DFT results

formula, system, functional, remark, result
In-Zn-O in the amorphous phase (In:Zn at. ratio 1:5), "O atom (neighbours Zn at 1.95 Å (which has 4 O), Zn at 2.03 Å (4 O), Zn at 2.16 Å (4 O), In at 2.25 Å (6 O)), defect-free, melt-quenched sample 3, broadened by 1 eV, energy scale aligned to the experimental peak of ZnO", r²SCAN with a full core hole, such values missed their lab check; a learned potential made the glass, onset energy of the oxygen K-edge NEXAFS spectrum at the 0.25 Mb level 531.69 eV; absorption-weighted mean photon energy ⟨E⟩ at the O K edge from 528 to 548 eV 537.95 eV; O K-edge XANES peak energy (peak 1 of 3) 533.6 eV; energy of the 2nd of 3 maxima in the oxygen K-edge X-ray absorption spectrum 536.7 eV; O K-edge XANES peak position (peak 3 of 3) 543.0 eV
(0001) surface of β-Si3N4 bearing 6.0 NH2 and 6.0 NH per square nanometer, "gain peak (mostly the scissor of NH2 bonded to Si; the lower in wavenumber of 2 such) in the infrared difference spectrum (after less before, reacting groups only, field normal to the surface, 20 cm-1 line width) of the step N-H* + HfBr4 → N-HfBr3* + HBr, A_cell = 1.5 nm²", r²SCAN+rVV10, not checked against measurements; the product may have lower forms, infrared intensity per cell of a single line as high as the gain peak 36 km/mol
a regular Ge-Ge bond with added H near the interface of GeO2 on Ge(001), 1.1 Å into the Ge from interface 1, r2SCAN, one site in one model; the passivant doesn't stay bonded at the defect; the defect moves or rebonds away from this site; includes a wider rearrangement of the stack; the same calculation in HSE06 missed its lab check, +1/-1 trap level above the germanium valence band edge 0.05 eV
In-Ga-O in the amorphous phase (In:Ga at. ratio 2:1), "O atom (bonded to 1 In and 2 Ga at 1.88 to 2.11 Å), quenched structure 6, no defects", r2SCAN, such values missed their lab check; a learned potential made the glass, ¹⁷O C_Q 5.29 MHz; ηQ 0.68